1. MnCo2SiO6 [P-1]: r2SCAN+U formation energy per atom -1.97 eV atom⁻¹
2. gold ruthenium oxide (Au2RuO6) [P-1]: r2SCAN+rVV10 formation energy per atom -0.43 eV atom⁻¹
3. SnPtIrSiSb [Cmc2_1]: r2SCAN+rVV10 formation energy per atom -0.41 eV atom⁻¹
4. Ga2Ge3Bi5 [Pm]: r2SCAN+rVV10 formation energy per atom 0.04 eV atom⁻¹
5. copper nickel oxide (CuNi2O3) [Ama2]: r2SCAN+U formation energy per atom -1.06 eV atom⁻¹
6. chromium cobalt aluminum boride (Cr4CoAl2B4) [Immm]: DFT (r2SCAN) formation energy per atom -0.44 eV atom⁻¹
7. iridium tantalum oxide (IrTa2O7) [Pnna]: r2SCAN+rVV10 formation energy per atom -2.40 eV atom⁻¹
8. BaFe2GeSe6 [I222]: DFT (r2SCAN) formation energy per atom -0.79 eV atom⁻¹